Computed values

compound  space group  case  functional  result  experiment
Pb3Hf2SnO9  Pm  -  r2SCAN meta-GGA  density ρ 9.768 g/cm^3; mean NN distance 2.103 Å; unit-cell edge length a 5.891 Å; b-axis lattice constant 4.112 Å; unit-cell parameter c 9.196 Å; β (conventional cell) 108.7 degrees  -
cubic ZrBaO3  Pm-3m, No. 221  uniaxial strain ∥ [001]: +1.5%  r2SCAN meta-GGA  density ρ 6.117 g/cm^3; mean NN distance 2.278 Å; smallest first-neighbour distance of zirconium 2.097 Å; distance from Zr to its farthest first-shell neighbor 2.135 Å; mean transverse strain ε_trans -0.305 %  unstrained ZrBaO3 (Pm-3m): density = 6.26 g/cm³ (pycnometry)